Computed values

r2SCAN gives the (11-20) face of H2Cd2O2BrCl (space group P3m1) (t_film = 3.7 Å) an electron affinity of 3.8 eV.

LDA+SOC predicts that a 2D sheet of GaAlO3 (space group R3m) (number of layers: 1) (remark: doubtful) has an electron affinity of 7.2 eV.

r²SCAN+D3(BJ) gives a 2D sheet of diphosphorus triselenide (P2Se3) (space group P21/c) (2L) an electron affinity of 3.7 eV.

PBEsol predicts that the (11-20) face of wurtzite magnesium selenide (space group P63mc) (t_film = 10.5 Å) has an electron affinity of 3.5 eV.

RPBE predicts that the (100) face of stishovite (silicon(IV) oxide) (space group P42/mnm) (t_film = 8.5 Å) has an electron affinity of 3.9 eV. In the lab, SiO2 (amorphous) shows an electron affinity of 0.9 eV (300 K, approximate).

r2SCAN gives a 2D sheet of ordered Hf0.75Ti0.25S2 an electron affinity of 5.5 eV.

r2SCAN predicts that Sb on the Cd site (Sb_{Cd}) in a sheet of cadmium dichloride (CdCl2) (doped with 8.33% antimony) has an electron affinity of 3.8 eV.

PBE predicts that the (11-20) face of ordered Cd0.5Zn0.5O (space group P3m1) (t_film = 3.4 Å) has an electron affinity of 4.4 eV.